Calculations on a C atom (in C6H18N3Sn; bonded to 3 H and N; one of 6 alike) of reacted Sn(NMe2)4 (split into C6H18N3Sn (on Ru) and C2H7N (with H from the slab, with no bond to the surface)) on Ru(0001) with 1 ML of H in fcc sites (coverage 0.99 per nm²) with PBEsol ΔSCF on r²SCAN+rVV10 geometries (remark: not checked against measurements; other products may be lower; the hole is probably overscreened in this small cell; a charge-transfer final state, so the main line may lie higher) yield a core-level C 1s binding-energy shift (relative to C bonded to 3 H and N in gaseous Sn(NMe2)4, after adding the adsorbate-free surface's work function) of -0.52 eV.
With RPBE on r²SCAN+rVV10 geometries, we obtain for isolated In atom on substrate-free 1H-MoSe2 single layer with a through-thickness Se divacancy, one Se atom missing from each face at the same lateral site (remark: the same calculation in r2SCAN+rVV10 missed its lab check) a binding energy (at its deepest site, against the free atom, positive if bound) of 1.62 eV and an energy relative to an adatom on the pristine sheet (at its deepest site) of -1.14 eV.
With optB88-vdW//rev-vdW-DF2, we obtain for splitting of Rh(PF3)3* into Rh(PF3)2* + PF3* on the mixed aluminum/rhodium-terminated RhAl(110) surface (remark: the same calculation in rev-vdW-DF2 missed its lab check) an activation barrier from the adsorbed reactant of 0.57 eV.
With r²SCAN, we obtain for an O vacancy near the interface of amorphous HfO2 on amorphous InGaZn4O7 (2.0 Å into the amorphous InGaZn4O7 from interface 2, at a site bonded to 1 Ga + 1 In + 2 Zn, Fermi level at the VBM of amorphous InGaZn4O7, against O2 molecules) (remark: one site in one model; the defect moves or rebonds away from this site; includes a wider rearrangement of the stack; a lower structure may be missing; not checked against measurements) a formation energy (charge +2) of 0.27 eV.
With BEEF-vdW on rescaled rev-vdW-DF2 geometries, we obtain for the NbSi2(10-12) slab with one Sb atom substituted at the Nb site 1.2 Å below its Si-terminated surface (Sb relaxes off the site) (remark: the same calculation in rev-vdW-DF2 missed its lab check on pure metals) a substitution energy (Sb taken from gaseous SbH3 minus 3/2 H2, Nb returned to solid Nb) of 0.56 eV.
Calculations on Cp/Mo(111) (1.55 nm² cell) with rev-vdW-DF2 (remark: not checked against measurements) yield a mean formation energy per adsorbate (5.2 per nm², against CH4(g) and H2(g)) of 4.93 eV.
Calculations on Mg replacing C in 4H-SiC (4H polytype, quasi-cubic (k) C site, neutral, Mg relaxed off the site, like an interstitial beside a vacancy, 1e20 defects/cm³) with HSE06 (partly with r²SCAN force constants) + T-matrix and Boltzmann transport (remark: the same calculation in r2SCAN missed its lab check; from a small supercell, whose images affect the defect strongly) yield a mean phonon-defect scattering rate from the force-constant change alone (2 THz) of 0.66 ns⁻¹, a mean phonon-defect scattering rate from the force-constant change alone (3 THz) of 4.2 ns⁻¹, a mean phonon-defect scattering rate from the force-constant change alone (4 THz) of 20 ns⁻¹, a mean phonon-defect scattering rate from the force-constant change alone (6 THz) of 250 ns⁻¹, a mean phonon-defect scattering rate from the force-constant change alone (8 THz) of 210 ns⁻¹ and a mean phonon-defect scattering rate from the force-constant change alone (12 THz) of 220 ns⁻¹.
Calculations on a V_O filled by one H in amorphous In-Ga-O, In:Ga = 3:1 (Fermi level at the conduction band minimum, against ½O2 and ½H2) with HISS (remark: a learned potential made the glass; not checked against measurements; some of its traps are shallow in r2SCAN, and may ionise in a larger cell) yield a standard deviation over sites of the formation energy (charge -1) of 0.64 eV.
Calculations on an O atom (bonded to 3 In and 1 Zn; to 2 In and 1 Zn without the defect; 3.32 Å from the defect) at an O vacancy (charge +2; the missing O was bonded to 3 In and 1 Zn; nearest metals In at 2.1 Å, In at 2.4 Å, Zn at 2.5 Å, In at 2.8 Å and Zn at 3.1 Å) in amorphous InGaZnO_x (In/Ga/Zn molar ratio 2/1/1) with r²SCAN (remark: not checked against measurements; a learned potential made the glass; includes a lasting rearrangement of the glass; without the cell's charged background, about 0.2 eV higher per unit of positive charge; with the core hole its sign may differ) yield an initial-state O 1s binding-energy shift (relative to its element's mean in the defect-free film) of 0.24 eV and an initial-state O 1s binding-energy shift (relative to the same atom without the defect) of 0.11 eV.
Calculations on the gas-phase dissociative electron attachment e⁻ + C6H6 → Ph⁻ + H (parent molecule: benzene) with PBE0-D3(BJ)//ωB97X-D3(BJ) (remark: not checked against measurements) yield a thermochemical threshold energy at 0 K of 3.74 eV.
Calculations on a vacuum-separated ZrO2 (100) slab containing 8 cation planes and constructed from the tetragonal structure (space group P42/nmc) (indexed on a 3.6 × 3.6 × 5.2 Å cell, with 3 × (O replaced by NH) on each face per 37 Å² cell) with r²SCAN+rVV10 (remark: not checked against measurements; it may have no barrier to the lower form; sensitive to the arrangement of H; only metastable) yield a magnitude of the difference between its faces' vacuum levels of 0.09 eV.
With RPBE//rev-vdW-DF2, we obtain for the reaction WBr* + H* → W* + HBr* on W(110) (remark: a lower minimum lies just before the saddle) an activation barrier from the separately adsorbed reactants of 2.77 eV.
Calculations on an In atom (bonded to 5 O; 2.84 Å from the defect) at interstitial H (charge -1; as a hydroxyl; nearest metals Ga at 2.4 Å, In at 2.6 Å, In at 2.8 Å, Ga at 2.8 Å and In at 2.8 Å) in low-density a-InGaZnO4 (ρ = 5.53 g/cm³) with HSE06 on r²SCAN geometries (remark: such values missed their lab check, which had only other elements; a learned potential made the glass; the structure isn't a minimum in HSE06; metals trap two of the electrons, and in HSE06 such forms are almost never as stable as charge +1; includes a lasting rearrangement of the glass) yield a quadrupole coupling C_Q of ¹¹⁵In of 277 MHz.
Calculations on Ga on Ti's site in amorphous Ti42C17N41 (mean over sites) with r²SCAN (remark: a learned potential made the glass) yield a Bader charge of Ga of 1.51 e, a Bader volume of Ga of 9.2 Å³, a magnetic moment of Ga of 0.0 μB and a distance from Ga to its nearest atom of 1.91 Å.
Calculations on an O atom (neighbours In at 2.16 Å (which has 5 O), In at 2.17 Å (6 O), In at 2.20 Å (6 O), In at 2.26 Å (6 O)) in amorphous InGaZnO_x (In/Ga/Zn molar ratio 4/2/3) (defect-free, quenched sample 2) with r²SCAN ΔSCF (remark: not checked against measurements; a learned potential made the glass) yield a core-level O 1s binding-energy shift (relative to its element's mean in the defect-free film) of -0.58 eV.
Calculations on H loss from adsorbed H2O to give OH* and H* on the Al/Ni termination of NiAl(110) after preadsorption of 10.7 O atoms nm⁻² (0.94 nm² cell) with rev-vdW-DF2 (remark: this method missed its lab check on clean surfaces' barriers; the surface itself rearranges; an adsorbed state may be short-lived; the barrier may be too high, as the path starts above the reactants' lowest state) yield a reverse activation barrier from the separately adsorbed products of 1.41 eV.
With ωB97M-V/C-PCM//B3LYP-D4, we obtain for the aqueous cleavage of the Si-Ge bond of Si(GeH3)(OH)2-GeH3 (a cluster model of SiGe) by F⁻ (3 further explicit waters, etchant at 1 mol/L, associative path) (remark: this method missed its lab check; the change with temperature is unreliable; ωB97M-V's barriers for Ge and SiGe are far above those from measured etch rates) a log10 of the Eyring rate per bond in s⁻¹ (80 °C, 1 mol/L of etchant) of 5.8.
With G0W0@r²SCAN + r²SCAN+rVV10 relaxation energies, we obtain for a C interstitial in α-GeSe (remark: a lower state may be missing; a charge may not be stable; not converged with the cell's size; not checked against measurements) a transition level above valence band (-1/-2) of 0.59 eV.
Calculations on the reaction SiHCl3(g) → SiHCl2* + Cl* (dissociative adsorption; the two halves go to the two atoms of one dimer) at whichever two nearby dimer atoms give the lowest path (bare Si and bare Si) on clean strained Si(001)-(2×1), ε_∥ = +1.5% (2.44 nm² cell) with r²SCAN+rVV10 yield a zero-point correction to the activation barrier (from the adsorbed state) of -0.01 eV, a zero-point correction to the transition-state energy (relative to the separated reactants) of 0.00 eV, a zero-point correction to the adsorption energy before reaction of 0.01 eV and a zero-point correction to the reaction energy (from the separated reactants to the product) of 0.03 eV.
With PBEsol, we obtain for Pd2In3 in P-3m1 (r2SCAN structure) a product ρλ of resistivity and mean free path (constant mean free path, along a) of 13.1 ×10⁻¹⁶ Ω m², a product ρλ of resistivity and mean free path (constant mean free path, along c) of 19.4 ×10⁻¹⁶ Ω m² and a product ρλ of resistivity and mean free path (constant mean free path, from the conductivity's mean over directions) of 14.7 ×10⁻¹⁶ Ω m².
With rev-vdW-DF2, we obtain for splitting of CHNH2* into NH2* + CH* on the mixed aluminum/cobalt-terminated CoAl(110) surface a C-N distance in the transition state (breaking bond) of 2.12 Å, a magnitude of the transition state's imaginary frequency (rigid slab) of 305 cm-1, a net Bader charge on the adsorbate in the transition state of -1.11 e and a zero-point correction to the forward barrier of -0.12 eV.
Calculations on the product complex of the gas-phase ligand exchange Al(CH3CH(CH3)O)(CH3)2 + Si2H6 → AlH(CH3)2 + CH3CH(CH3)OSiH2SiH3 (singlet) with ωB97X-D3(BJ) yield a Al-O distance (bond that the reaction breaks) of 1.95 Å, a Al-O Mayer bond order (bond that the reaction breaks) of 0.45, a Si-H distance (bond that the reaction breaks) of 2.43 Å, a Si-H Mayer bond order (bond that the reaction breaks) of 0.11, a Al-H distance (bond that the reaction forms) of 1.63 Å and a Al-H Mayer bond order (bond that the reaction forms) of 0.77.
Calculations on the reaction HfCl4 → HfCl3* + Cl* at a full inhibitor layer of benzenethiol (bound by PhSH + OH* → C6H5S* + H2O; 4.2 per nm²), less one molecule per cell, on a-HfO2 slab with 6.7 surface OH per nm² (1.19 nm² cell, gas at 10 Pa) with transition-state theory on HSE06-D3(BJ)//r²SCAN+rVV10 (remark: not checked against measurements; one patch of a glass that a learned potential made; the top may be a constrained point on the way into the layer; with estimated vibrations) yield a log10 of the rate constant of the reaction from the adsorbed state in s⁻¹ (250 °C) of 3.7.
Calculations on C15 LaPt2 (r2SCAN structure) with PBEsol yield a ballistic conductance per area (across the (001) plane) of 0.277 ×10¹⁵ S/m², a ballistic conductance per area (across the (110) plane) of 0.289 ×10¹⁵ S/m² and a ballistic conductance per area (across the (111) plane) of 0.294 ×10¹⁵ S/m².
With r²SCAN+rVV10, we obtain for one HCl molecule in amorphous SiCN:H dielectric whose H atomic fraction is 39% (represented by Si36N22C28H54) (at one cell's bottleneck, centred 0.98 Å from the nearest atom of the undisturbed glass, closest contact H to H 2.05 Å, at the transition state) (remark: the glass is a bond-switching model; for the intact gas, which may also react with the glass; the gas reacts beyond the saddle) a Bader charge of the molecule of -0.05 e, a bond length in the molecule of 1.278 Å, a largest displacement of an atom of the glass of 2.26 Å and a strain energy of the glass of 1.08 eV.
Calculations on the gas-phase dissociative ionization e⁻ + SiH(NHtBu) → Si(NHtBu) + H⁺ + 2 e⁻ with CCSD(T)//ωB97X-D3(BJ) (remark: not checked against measurements) yield a thermochemical threshold energy at 0 K of 16.82 eV.
With transition-state theory on r²SCAN+rVV10, we obtain for the reaction C=C + HF → C(F)-CH of one molecule with one C=C bond in hydrogenated amorphous carbon (a-C:H, 36 at.% H, C96H54 cell) (at one 1.37 Å bond picked for a low product, with the attacked C bonded to 1 H and 2 C, and the double bond's other C to 3 C at angles of 108° and 127° to the bond) (remark: not checked against measurements; the glass is a bond-switching model; no tunnelling or back reaction) a log10 of the prefactor in s⁻¹ (including the zero-point term, 25 °C) of 13.8, a log10 of the rate constant in s⁻¹ (once the molecule is beside the bond, 400 °C) of -5.7, a log10 of the rate per bond in s⁻¹ (in equilibrium with the gas at 1 bar, 400 °C) of -8.9, a log10 of the prefactor in s⁻¹ (including the zero-point term, 400 °C) of 12.7, a log10 of the rate constant in s⁻¹ (once the molecule is beside the bond, 900 °C) of 1.8 and a log10 of the rate per bond in s⁻¹ (in equilibrium with the gas at 1 bar, 900 °C) of -2.5.
Calculations on a self-supporting film (orientation (100), thickness 1.1 nm) of CuAl2 in I4/mcm (11 atomic layers, both faces Al-terminated and cut 1.09 Å above the next Al layer) with PBEsol on rescaled r²SCAN geometries (remark: not checked against measurements) yield an excess energy over the bulk crystal (0 K, surplus atoms referred to Al metal) of 0.212 eV/atom and an excess energy per nominal surface area (0 K, surplus atoms referred to Al metal) of 1.30 J/m².
With harmonic transition-state theory on rev-vdW-DF2, we obtain for SiCH2CHCH2* -> CH2CHCH2* + Si* on NiSi2(111) with Si termination (remark: this method missed its lab check on barriers) a log10 of the forward rate constant in s⁻¹ (200 °C) of 5.1, a log10 of the forward rate constant in s⁻¹ (300 °C) of 6.6, a log10 of the forward rate constant in s⁻¹ (400 °C) of 7.7 and a log10 of the backward rate constant in s⁻¹ (300 °C, per site at unit coverages) of 6.1.
Calculations on the gas-phase dissociation GeCl4(py) → GeCl4 + pyridine (py: pyridine) with ωB97M-V//ωB97X-D3(BJ) (remark: not checked against measurements) yield a bond dissociation energy at 0 K of 0.15 eV.
Calculations on a H interstitial in hcp Ti (in the lowest form on its migration path) with r²SCAN (remark: a rival form or path lies close; the same calculation in PBEsol missed its lab check) yield a relaxation volume of 1.6 Å³.
Calculations on platinum substituting for a single silicon atom 3.5 Å beneath the nickel-terminated (100) surface of delta-Ni2Si (axes b < a < c) with BEEF-vdW on rescaled rev-vdW-DF2 geometries (remark: the same calculation in rev-vdW-DF2 missed its lab check on pure metals; the clean slab may be magnetic) yield a substitution energy (Pt taken from solid Pt, Si returned to solid Si) of 2.07 eV.